## amorphous In2O3, O atom (bonded to 5 In; 2.58 Å from the defect) at an O vacancy holding two H (charge 0; as two H on metals; the missing O was bonded to 3 In; nearest metals In at 2.2 Å, In at 2.3 Å, In at 2.4 Å, In at 3.2 Å and In at 3.2 Å)
r2SCAN results
remark: such values missed their lab check; a learned potential made the glass
quadrupole coupling C_Q of ¹⁷O: 1.00 MHz
field-gradient asymmetry η: 0.45

## amorphous mixed oxide of indium, gallium and zinc in the atomic proportions 5:1:3, O atom (bonded to 2 In and 1 Ga; 3.44 Å from the defect) at an O vacancy (charge 0; the missing O was bonded to 2 In, 1 Ga and 1 Zn; nearest metals In at 1.7 Å, In at 1.9 Å, Zn at 2.6 Å, Ga at 3.2 Å and Ga at 3.3 Å)
LAK on r2SCAN geometries results
remark: such values missed their lab check; a learned potential made the glass
quadrupole coupling C_Q of ¹⁷O: 4.46 MHz